Task: estimate the SevenNet-0+D3(BJ) (machine-learned potential) result for scheelite-type ScVO4 (space group I41/a) (+0.75% biaxial strain in the (001) plane).
Answer: energy difference ΔE with respect to the unstrained lattice 1.108 meV atom⁻¹ and average in-plane stress (tensile positive) 2.200 GPa

Q: What does PET-OMat-S (machine-learned potential) give for BaSb₂Al₂O₇ (space group R32) (-2.4% uniaxial strain along [11-20])?
A: The energy difference ΔE with respect to the unstrained lattice is 2.679 meV atom⁻¹ and the axial stress under uniaxial loading (tensile positive) is -1.929 GPa.

Q: What does AM05 give for Hf2MoSiC4 (space group P3m1) (+2.25% uniaxial strain along [1-100]) (remark: doubtful: the cells may differ in a second way, such as a distortion that only some of them made, so their differences needn't come from the stated change)?
A: The energy difference ΔE with respect to the unstrained lattice is 3.714 meV atom⁻¹.

Q: What does MACE-MPA-0 (machine-learned potential) give for C11b Cr₂Al (-1.6% biaxial strain in the (110) plane)?
A: The energy difference ΔE with respect to the unstrained lattice is 6.617 meV atom⁻¹ and the average in-plane stress (tensile positive) is -5.216 GPa.